Simulation summary

[DFT (PBEsol)] In8P3As5 [No. 6], ordered Pm structure with 54% unlike-atom pairs: energy relative to the Pm order with 46% unlike pairs = -0.599 meV/atom